At the DLPNO-CCSD(T)/CBS//B3LYP-D4 plus ωB97M-V/SMD solvation level, the aqueous cleavage of the Si-H bond of Si(SiH3)2(OH)-H (a cluster model of silicon) by F⁻ (3 further explicit waters, etchant at 1 mol/L, associative path) (remark: this method missed its lab check) shows a Gibbs energy of activation at 25 °C taken as the largest increase from the reactants or any preceding minimum of 94.1 kJ mol⁻¹ and a log10 of the Eyring rate constant per bond (s⁻¹) at 25 °C and 1 M etchant of -3.7.
According to DLPNO-CCSD(T)/CBS//B3LYP-D4 plus ωB97M-V/SMD solvation, the cleavage of the Si–Si bond in the Si cluster model SiF₃-SiH₃ by HF in water (1 M etchant, 3 more waters treated explicitly, associative channel, distinct from the lowest-lying path found) (remark: this method missed its lab check) has a Gibbs energy of activation at 25 °C taken as the largest increase from the reactants or any preceding minimum of 124.0 kJ mol⁻¹.
At the r²SCAN-D4/SMD//B3LYP-D4 level, Ge–Si bond cleavage in GeH(SiH₃)(OH)-SiH₃ (a cluster model of SiGe) by HF₂⁻ in aqueous solution (reactants plus 3 explicit H2O, etchant conc. 1 M, direct non-adduct route) (remark: this method missed its lab check; ωB97M-V's barriers for Ge and SiGe are far above those from measured etch rates) shows a Gibbs energy of activation at 25 °C taken as the largest increase from the reactants or any preceding minimum of 134.3 kJ mol⁻¹ and a log10 of the Eyring rate constant per bond (s⁻¹) at 25 °C and 1 M etchant of -10.7.
According to ωB97M-V/C-PCM//B3LYP-D4, the oxidative attack of H₂O₂ on the Si–Si bond of Si(SiH₃)(OH)₂–SiH₃ (a cluster representing silicon) in water (3 additional explicit water molecules, 1 M etchant, stepwise oxidation) (remark: this method missed its lab check) has a Gibbs energy of activation at 25 °C taken as the largest increase from the reactants or any preceding minimum of 88.0 kJ mol⁻¹ and a log10 of the Eyring rate constant per bond (s⁻¹) at 25 °C and 1 M etchant of -2.6.